Calculated properties

Formula	Space group	Functional	me* [m_0]
AlBeLiS4Zn	Pc	r2SCAN, without spin-orbit coupling, over all directions	0.38
Cs3I4In	Im-3m	r2SCAN+rVV10	0.41